Relaxed structures from a DFT study of Be on Ga's site at the threading edge (a-type) dislocation in GaN (P63mc)

They can include metastable forms and reference structures, such as a clean host or a free molecule. Learned potentials proposed many of the starting structures, and made any amorphous part.

The defect in the dipole's cell (BeGa339N340, charge -1), relaxed in r2SCAN:
680
Lattice="27.1075 0 -0.0001 1.6682 27.6389 -0.0003 0 0 10.3674" pbc="T T T"
Ga 19.482 0.188 0.001
Ga 22.836 0.226 0
Ga 16.125 0.277 0.001
Ga 26.235 0.377 0.001
Ga 12.722 0.476 0.001
Ga 2.538 0.55 0.001
Ga 5.942 0.691 0.001
Ga 9.317 0.663 0.001
Ga 17.841 2.934 -0.001
Ga 11.097 3.263 -0.001
Ga 7.635 3.455 0
Ga 13.766 17.238 -0.001
Ga 4.51 17.377 0
Ga 7.612 17.427 0
Ga 10.71 17.379 0.001
Ga 18.591 19.736 0.005
Ga 23.715 19.72 0.004
Ga 15.491 19.956 -0.001
Ga 2.852 20.084 -0.001
Ga 12.362 20.1 0
Ga 6.023 20.167 0
Ga 9.2 20.173 0.001
Ga 21.139 22.248 0.037
Ga 7.615 22.904 -0.001
Ga 10.899 22.874 -0.001
Ga 19.449 25.115 0.004
Ga 22.837 25.093 0.003
Ga 16.02 25.336 0.001
Ga 26.272 25.276 0.001
Ga 2.57 25.453 0
Ga 12.629 25.526 0
Ga 5.944 25.584 0
Ga 9.284 25.613 0
Be 21.157 18.913 0.062
N 21.16 19.347 1.596
N 18.024 8.423 1.946
N 21.158 8.378 1.945
N 24.297 8.428 1.945
N 14.928 8.561 1.946
N 27.403 8.573 1.944
N 3.317 8.8 1.937
N 11.912 8.777 1.94
N 6.133 9.198 1.889
N 9.094 9.175 1.893
N 19.624 11.169 1.933
N 22.694 11.169 1.933
N 16.583 11.303 1.937
N 25.74 11.303 1.936
N 1.624 11.539 1.937
N 13.596 11.53 1.939
N 4.56 11.833 1.924
N 10.665 11.818 1.926
N 7.617 11.944 1.92
N 21.157 13.908 1.914
N 18.139 14.025 1.923
N 24.179 14.017 1.922
N 15.174 14.288 1.937
N 27.147 14.285 1.935
N 3.019 14.527 1.935
N 12.2 14.524 1.936
N 6.07 14.662 1.934
N 9.157 14.66 1.935
N 19.665 16.691 1.897
N 22.65 16.679 1.894
N 16.753 17.04 1.931
N 25.563 17.025 1.928
N 1.452 17.247 1.939
N 13.761 17.256 1.94
N 4.511 17.386 1.941
N 7.612 17.434 1.942
N 10.71 17.39 1.942
N 18.429 19.79 1.931
N 23.883 19.771 1.929
N 26.876 19.948 1.937
N 15.435 19.972 1.94
N 2.873 20.086 1.944
N 12.341 20.105 1.946
N 6.028 20.165 1.948
N 9.195 20.172 1.948
N 19.482 0.169 1.968
N 22.836 0.202 1.967
N 16.126 0.254 1.969
N 26.236 0.345 1.964
N 12.723 0.448 1.969
N 2.538 0.518 1.966
N 9.317 0.642 1.972
N 5.942 0.669 1.972
N 17.84 2.916 1.963
N 21.154 2.888 1.962
N 24.484 2.947 1.962
N 14.499 3.031 1.965
N 0.752 3.084 1.963
N 11.097 3.233 1.97
N 4.17 3.272 1.969
N 7.636 3.445 1.983
N 19.528 5.623 1.956
N 22.788 5.63 1.956
N 16.264 5.695 1.959
N 26.069 5.716 1.958
N 12.962 5.847 1.964
N 2.287 5.878 1.962
N 9.56 6.121 1.976
N 5.703 6.152 1.974
N 21.138 22.287 2.007
N 17.567 22.541 1.964
N 24.723 22.508 1.961
N 14.193 22.743 1.959
N 28.114 22.696 1.956
N 4.327 22.831 1.956
N 7.614 22.89 1.957
N 10.893 22.861 1.958
N 19.444 25.104 1.976
N 22.843 25.08 1.975
N 26.278 25.25 1.965
N 16.015 25.313 1.967
N 2.573 25.424 1.962
N 12.627 25.505 1.965
N 5.944 25.561 1.963
N 9.282 25.594 1.965
Ga 19.766 18.535 2.477
Ga 22.546 18.518 2.476
Ga 19.491 2.017 2.592
Ga 22.827 2.047 2.592
Ga 16.15 2.102 2.593
Ga 26.198 2.181 2.593
Ga 12.762 2.293 2.596
Ga 2.495 2.357 2.595
Ga 5.927 2.529 2.599
Ga 9.337 2.503 2.599
Ga 21.158 4.729 2.591
Ga 17.88 4.758 2.591
Ga 24.446 4.786 2.591
Ga 0.662 4.919 2.591
Ga 14.579 4.873 2.592
Ga 4.056 5.111 2.596
Ga 11.205 5.074 2.598
Ga 7.646 5.311 2.636
Ga 16.43 7.535 2.592
Ga 19.577 7.464 2.591
Ga 22.742 7.47 2.59
Ga 25.898 7.553 2.591
Ga 1.9 7.701 2.593
Ga 13.331 7.676 2.594
Ga 4.91 7.913 2.593
Ga 10.319 7.889 2.596
Ga 21.159 10.213 2.586
Ga 18.068 10.261 2.589
Ga 24.253 10.266 2.588
Ga 15.021 10.404 2.591
Ga 27.307 10.415 2.59
Ga 3.193 10.642 2.587
Ga 12.031 10.624 2.589
Ga 6.112 10.987 2.588
Ga 9.113 10.972 2.589
Ga 19.622 12.997 2.579
Ga 22.693 12.996 2.578
Ga 16.59 13.14 2.585
Ga 25.731 13.139 2.584
Ga 1.602 13.385 2.586
Ga 13.616 13.379 2.587
Ga 4.576 13.645 2.59
Ga 10.646 13.634 2.591
Ga 7.613 13.745 2.591
Ga 21.155 15.722 2.558
Ga 24.185 15.841 2.573
Ga 18.13 15.851 2.574
Ga 15.195 16.138 2.584
Ga 27.125 16.132 2.582
Ga 3.015 16.356 2.59
Ga 12.202 16.355 2.591
Ga 6.072 16.482 2.591
Ga 9.152 16.481 2.592
Ga 16.879 18.886 2.583
Ga 25.431 18.867 2.581
Ga 1.355 19.082 2.586
Ga 13.855 19.093 2.588
Ga 4.467 19.216 2.589
Ga 10.753 19.221 2.59
Ga 7.613 19.263 2.59
Ga 19.218 21.488 2.573
Ga 23.069 21.462 2.573
Ga 26.482 21.746 2.576
Ga 15.816 21.776 2.578
Ga 2.701 21.909 2.584
Ga 12.51 21.931 2.586
Ga 5.983 21.995 2.588
Ga 9.245 22.003 2.588
Ga 21.14 24.16 2.586
Ga 24.602 24.33 2.587
Ga 17.682 24.368 2.587
Ga 28.019 24.521 2.588
Ga 14.28 24.575 2.589
Ga 4.285 24.663 2.589
Ga 7.618 24.726 2.591
Ga 10.935 24.698 2.59
Ga 22.829 26.937 2.591
Ga 19.461 26.962 2.592
Ga 26.233 27.084 2.592
Ga 16.057 27.153 2.593
Ga 2.534 27.257 2.593
Ga 5.933 27.404 2.593
Ga 9.292 27.442 2.593
Ga 12.655 27.35 2.593
Ga 7.607 8.459 2.72
N 19.684 18.468 4.416
N 22.627 18.451 4.414
N 21.159 4.745 4.549
N 17.882 4.774 4.55
N 24.444 4.805 4.548
N 16.437 7.53 4.538
N 19.579 7.463 4.538
N 22.741 7.471 4.537
N 25.891 7.551 4.536
N 1.881 7.69 4.532
N 13.349 7.662 4.535
N 4.873 7.886 4.522
N 10.352 7.862 4.526
N 7.605 8.162 4.512
N 18.062 10.247 4.53
N 21.159 10.203 4.528
N 24.259 10.253 4.529
N 15.012 10.383 4.532
N 27.316 10.395 4.531
N 3.203 10.621 4.528
N 12.02 10.6 4.53
N 6.126 10.944 4.506
N 9.097 10.926 4.509
N 19.613 12.977 4.516
N 22.701 12.977 4.515
N 16.571 13.115 4.524
N 25.75 13.115 4.523
N 1.621 13.36 4.529
N 13.597 13.352 4.531
N 4.592 13.621 4.523
N 10.629 13.608 4.525
N 7.613 13.723 4.521
N 21.154 15.695 4.49
N 18.103 15.82 4.507
N 24.211 15.81 4.505
N 15.177 16.11 4.528
N 27.143 16.105 4.526
N 3.029 16.337 4.531
N 12.188 16.334 4.532
N 6.077 16.468 4.531
N 9.147 16.466 4.532
N 25.444 18.842 4.523
N 16.867 18.86 4.527
N 1.36 19.068 4.536
N 13.849 19.077 4.537
N 4.471 19.21 4.539
N 10.75 19.214 4.54
N 7.613 19.259 4.54
N 26.484 21.763 4.55
N 2.702 21.923 4.549
N 5.984 22.007 4.548
N 9.245 22.013 4.549
N 19.491 2.042 4.557
N 16.147 2.13 4.558
N 22.83 2.075 4.555
N 26.2 2.214 4.554
N 12.758 2.324 4.561
N 2.497 2.391 4.559
N 9.333 2.527 4.57
N 5.929 2.554 4.569
N 0.656 4.941 4.55
N 14.584 4.891 4.553
N 4.051 5.136 4.56
N 11.208 5.098 4.562
N 7.641 5.323 4.595
N 19.216 21.523 4.562
N 23.068 21.499 4.561
N 15.813 21.79 4.552
N 12.51 21.941 4.55
N 21.139 24.192 4.57
N 17.678 24.405 4.559
N 24.604 24.369 4.558
N 14.275 24.604 4.556
N 28.022 24.555 4.553
N 4.288 24.69 4.553
N 7.619 24.748 4.554
N 10.933 24.72 4.554
N 19.457 26.993 4.563
N 22.831 26.968 4.562
N 26.236 27.121 4.557
N 16.05 27.188 4.56
N 2.539 27.294 4.556
N 5.936 27.434 4.559
N 12.649 27.38 4.561
N 9.291 27.467 4.56
Ga 19.661 16.684 5.149
Ga 22.653 16.673 5.148
Ga 19.482 0.19 5.185
Ga 22.838 0.228 5.184
Ga 16.123 0.28 5.185
Ga 26.236 0.377 5.185
Ga 12.722 0.477 5.185
Ga 2.538 0.551 5.185
Ga 5.942 0.691 5.185
Ga 9.317 0.663 5.185
Ga 17.841 2.935 5.183
Ga 21.155 2.908 5.182
Ga 24.484 2.971 5.182
Ga 0.75 3.114 5.182
Ga 14.5 3.056 5.182
Ga 4.169 3.306 5.182
Ga 11.097 3.263 5.183
Ga 7.635 3.455 5.184
Ga 19.53 5.633 5.18
Ga 22.786 5.642 5.179
Ga 16.27 5.704 5.179
Ga 26.064 5.729 5.177
Ga 2.279 5.891 5.173
Ga 12.97 5.856 5.175
Ga 9.558 6.144 5.172
Ga 5.705 6.181 5.171
Ga 18.026 8.419 5.181
Ga 21.158 8.378 5.179
Ga 24.295 8.427 5.179
Ga 14.934 8.548 5.182
Ga 27.397 8.563 5.181
Ga 3.307 8.78 5.18
Ga 11.921 8.755 5.182
Ga 6.162 9.142 5.16
Ga 9.061 9.118 5.162
Ga 19.621 11.163 5.177
Ga 22.696 11.164 5.176
Ga 16.576 11.29 5.18
Ga 25.746 11.292 5.179
Ga 1.632 11.519 5.178
Ga 13.587 11.508 5.179
Ga 4.577 11.806 5.176
Ga 10.646 11.79 5.177
Ga 7.616 11.92 5.175
Ga 21.157 13.904 5.168
Ga 18.131 14.012 5.175
Ga 24.187 14.005 5.174
Ga 15.163 14.267 5.177
Ga 27.159 14.265 5.176
Ga 3.032 14.508 5.18
Ga 12.186 14.502 5.181
Ga 6.076 14.648 5.181
Ga 9.15 14.646 5.182
Ga 16.749 17.02 5.176
Ga 25.567 17.006 5.175
Ga 1.454 17.23 5.182
Ga 13.758 17.237 5.183
Ga 4.513 17.377 5.184
Ga 7.612 17.427 5.184
Ga 10.707 17.379 5.185
Ga 18.475 19.739 5.172
Ga 23.836 19.72 5.17
Ga 26.855 19.938 5.185
Ga 15.456 19.96 5.186
Ga 2.864 20.085 5.184
Ga 12.351 20.101 5.185
Ga 6.026 20.167 5.184
Ga 9.198 20.173 5.185
Ga 21.132 22.319 5.224
Ga 24.71 22.526 5.185
Ga 17.578 22.557 5.186
Ga 28.104 22.717 5.181
Ga 4.323 22.849 5.182
Ga 14.202 22.759 5.182
Ga 7.615 22.905 5.183
Ga 10.897 22.875 5.183
Ga 19.442 25.126 5.19
Ga 22.842 25.103 5.189
Ga 16.017 25.338 5.186
Ga 26.274 25.278 5.186
Ga 2.571 25.454 5.184
Ga 12.628 25.527 5.184
Ga 5.944 25.585 5.184
Ga 9.284 25.614 5.184
Ga 21.16 19.159 5.281
N 26.236 0.345 7.148
N 2.538 0.518 7.15
N 17.84 2.917 7.147
N 21.154 2.889 7.146
N 24.484 2.947 7.146
N 14.499 3.032 7.149
N 0.752 3.085 7.147
N 19.528 5.624 7.14
N 22.788 5.631 7.139
N 16.264 5.696 7.143
N 26.069 5.716 7.141
N 12.963 5.848 7.148
N 2.287 5.878 7.146
N 18.024 8.425 7.129
N 21.158 8.379 7.128
N 24.297 8.43 7.128
N 14.929 8.562 7.13
N 27.403 8.575 7.128
N 3.317 8.801 7.121
N 11.912 8.778 7.124
N 6.133 9.198 7.073
N 9.094 9.176 7.076
N 19.625 11.173 7.116
N 22.693 11.173 7.116
N 16.585 11.307 7.122
N 25.738 11.308 7.12
N 1.624 11.539 7.121
N 13.596 11.53 7.123
N 4.559 11.833 7.107
N 10.666 11.818 7.109
N 7.617 11.944 7.104
N 21.157 13.918 7.096
N 18.145 14.034 7.108
N 24.174 14.026 7.106
N 15.176 14.289 7.121
N 27.146 14.285 7.119
N 3.018 14.527 7.119
N 12.201 14.524 7.12
N 6.07 14.662 7.118
N 9.157 14.66 7.119
N 19.677 16.727 7.071
N 22.639 16.713 7.069
N 16.754 17.042 7.117
N 25.562 17.026 7.114
N 1.451 17.247 7.122
N 13.763 17.255 7.124
N 4.51 17.386 7.125
N 7.612 17.434 7.126
N 10.711 17.39 7.126
N 21.163 19.496 7.056
N 18.434 19.774 7.103
N 23.88 19.753 7.101
N 26.876 19.948 7.124
N 15.435 19.973 7.127
N 2.873 20.086 7.129
N 12.342 20.105 7.131
N 6.028 20.165 7.132
N 9.195 20.172 7.133
N 17.568 22.538 7.148
N 24.722 22.504 7.146
N 14.192 22.744 7.142
N 28.114 22.696 7.139
N 4.327 22.831 7.14
N 7.614 22.89 7.141
N 10.893 22.861 7.142
N 26.277 25.248 7.149
N 2.573 25.424 7.146
N 12.627 25.505 7.149
N 5.944 25.561 7.147
N 9.282 25.594 7.149
N 19.482 0.17 7.152
N 22.837 0.203 7.151
N 16.125 0.256 7.153
N 12.723 0.448 7.152
N 9.317 0.643 7.156
N 5.942 0.669 7.155
N 11.097 3.233 7.154
N 4.17 3.272 7.153
N 7.636 3.445 7.167
N 9.56 6.121 7.16
N 5.703 6.152 7.158
N 21.135 22.318 7.179
N 19.442 25.108 7.16
N 22.844 25.084 7.16
N 16.015 25.312 7.151
Ga 21.155 15.732 7.745
Ga 19.491 2.017 7.777
Ga 22.827 2.048 7.776
Ga 16.15 2.103 7.777
Ga 26.198 2.181 7.777
Ga 12.763 2.293 7.78
Ga 2.495 2.357 7.779
Ga 5.927 2.529 7.782
Ga 9.337 2.503 7.783
Ga 21.158 4.73 7.775
Ga 17.88 4.759 7.775
Ga 24.446 4.787 7.774
Ga 0.661 4.919 7.775
Ga 14.579 4.873 7.776
Ga 4.056 5.111 7.78
Ga 11.205 5.074 7.781
Ga 7.646 5.312 7.82
Ga 16.431 7.536 7.776
Ga 19.577 7.465 7.774
Ga 22.742 7.471 7.774
Ga 25.898 7.554 7.775
Ga 1.899 7.702 7.777
Ga 13.332 7.676 7.778
Ga 4.909 7.913 7.777
Ga 10.319 7.889 7.779
Ga 21.159 10.215 7.77
Ga 18.069 10.263 7.773
Ga 24.252 10.268 7.772
Ga 15.022 10.406 7.775
Ga 27.305 10.417 7.774
Ga 3.193 10.643 7.771
Ga 12.031 10.624 7.773
Ga 6.111 10.987 7.772
Ga 9.113 10.972 7.773
Ga 19.624 13.001 7.764
Ga 22.691 13 7.764
Ga 16.594 13.145 7.77
Ga 25.727 13.144 7.769
Ga 1.6 13.386 7.77
Ga 13.618 13.379 7.771
Ga 4.576 13.645 7.774
Ga 10.647 13.635 7.775
Ga 7.614 13.745 7.774
Ga 18.141 15.862 7.757
Ga 24.175 15.851 7.756
Ga 15.197 16.138 7.771
Ga 27.123 16.132 7.77
Ga 3.014 16.356 7.774
Ga 12.204 16.355 7.775
Ga 6.071 16.482 7.775
Ga 9.153 16.481 7.776
Ga 19.739 18.532 7.779
Ga 22.575 18.514 7.777
Ga 16.879 18.888 7.779
Ga 25.433 18.869 7.778
Ga 1.355 19.081 7.775
Ga 13.855 19.092 7.776
Ga 4.467 19.216 7.774
Ga 10.753 19.221 7.775
Ga 7.613 19.263 7.775
Ga 19.23 21.484 7.759
Ga 23.054 21.454 7.757
Ga 26.482 21.748 7.763
Ga 15.815 21.778 7.765
Ga 2.701 21.909 7.769
Ga 12.51 21.931 7.77
Ga 5.983 21.995 7.772
Ga 9.245 22.003 7.773
Ga 21.14 24.171 7.787
Ga 24.601 24.328 7.774
Ga 17.683 24.366 7.774
Ga 28.019 24.521 7.773
Ga 14.28 24.575 7.773
Ga 4.285 24.663 7.773
Ga 7.618 24.726 7.774
Ga 10.935 24.698 7.774
Ga 22.83 26.939 7.777
Ga 19.46 26.965 7.778
Ga 26.232 27.083 7.776
Ga 16.057 27.153 7.777
Ga 2.534 27.257 7.776
Ga 5.933 27.404 7.777
Ga 9.292 27.442 7.777
Ga 12.655 27.35 7.777
Ga 7.607 8.46 7.904
N 19.491 2.041 9.741
N 16.148 2.128 9.742
N 22.829 2.074 9.739
N 26.2 2.214 9.738
N 12.758 2.324 9.745
N 2.497 2.391 9.743
N 21.159 4.745 9.732
N 17.882 4.773 9.734
N 24.445 4.805 9.732
N 0.656 4.941 9.734
N 14.584 4.891 9.737
N 4.051 5.136 9.744
N 11.208 5.098 9.746
N 16.437 7.529 9.721
N 19.579 7.463 9.722
N 22.741 7.471 9.721
N 25.891 7.551 9.72
N 1.88 7.69 9.716
N 13.349 7.662 9.719
N 4.873 7.887 9.706
N 10.352 7.862 9.71
N 7.605 8.163 9.696
N 18.061 10.245 9.714
N 21.159 10.201 9.712
N 24.259 10.252 9.713
N 15.012 10.384 9.716
N 27.315 10.396 9.714
N 3.202 10.622 9.712
N 12.021 10.601 9.714
N 6.126 10.945 9.69
N 9.097 10.926 9.692
N 19.613 12.973 9.7
N 22.701 12.973 9.699
N 16.574 13.117 9.708
N 25.747 13.118 9.706
N 1.618 13.363 9.713
N 13.6 13.354 9.715
N 4.591 13.622 9.707
N 10.63 13.609 9.709
N 7.613 13.724 9.704
N 21.154 15.68 9.67
N 18.116 15.823 9.687
N 24.197 15.814 9.685
N 15.187 16.115 9.714
N 27.132 16.111 9.712
N 3.024 16.339 9.715
N 12.193 16.335 9.717
N 6.075 16.469 9.715
N 9.148 16.467 9.716
N 19.791 18.469 9.672
N 22.517 18.455 9.67
N 16.921 18.872 9.719
N 25.386 18.855 9.717
N 1.342 19.07 9.722
N 13.867 19.079 9.724
N 4.465 19.211 9.724
N 10.756 19.214 9.724
N 7.613 19.26 9.724
N 19.222 21.539 9.74
N 23.063 21.519 9.737
N 15.817 21.792 9.736
N 26.48 21.766 9.734
N 2.7 21.922 9.732
N 12.512 21.941 9.734
N 5.984 22.006 9.732
N 9.246 22.013 9.733
N 17.678 24.404 9.744
N 24.605 24.37 9.742
N 14.276 24.603 9.74
N 28.021 24.554 9.737
N 4.288 24.689 9.737
N 7.619 24.748 9.738
N 10.934 24.719 9.738
N 19.458 26.989 9.748
N 22.83 26.965 9.747
N 26.237 27.121 9.741
N 16.05 27.188 9.744
N 2.539 27.294 9.74
N 5.936 27.434 9.743
N 12.649 27.379 9.745
N 9.291 27.466 9.744
N 9.333 2.527 9.754
N 5.929 2.553 9.753
N 7.641 5.323 9.778
N 21.14 24.173 9.767
Ga 6.162 9.143 10.344
Ga 9.062 9.118 10.346
Ga 19.677 16.695 10.342
Ga 22.636 16.685 10.341
Ga 21.155 2.907 10.366
Ga 24.484 2.971 10.365
Ga 0.75 3.114 10.366
Ga 14.5 3.055 10.366
Ga 4.169 3.306 10.366
Ga 19.53 5.633 10.363
Ga 22.786 5.642 10.363
Ga 16.27 5.704 10.362
Ga 26.064 5.728 10.361
Ga 2.279 5.891 10.357
Ga 12.97 5.856 10.359
Ga 9.559 6.144 10.356
Ga 5.705 6.181 10.354
Ga 18.026 8.419 10.364
Ga 21.158 8.377 10.363
Ga 24.296 8.426 10.363
Ga 14.934 8.549 10.366
Ga 27.397 8.564 10.364
Ga 3.307 8.781 10.364
Ga 11.921 8.756 10.366
Ga 19.621 11.162 10.361
Ga 22.696 11.162 10.36
Ga 16.577 11.291 10.363
Ga 25.745 11.294 10.362
Ga 1.631 11.521 10.362
Ga 13.588 11.51 10.363
Ga 4.577 11.807 10.36
Ga 10.647 11.791 10.361
Ga 7.616 11.921 10.359
Ga 21.157 13.901 10.351
Ga 18.135 14.018 10.356
Ga 24.183 14.011 10.355
Ga 15.167 14.27 10.36
Ga 27.154 14.269 10.359
Ga 3.03 14.509 10.364
Ga 12.188 14.503 10.365
Ga 6.075 14.648 10.365
Ga 9.151 14.646 10.365
Ga 16.768 17.029 10.355
Ga 25.547 17.017 10.354
Ga 1.446 17.232 10.366
Ga 26.818 19.935 10.365
Ga 17.588 22.55 10.362
Ga 24.701 22.519 10.36
Ga 28.1 22.714 10.364
Ga 4.321 22.847 10.366
Ga 14.206 22.756 10.365
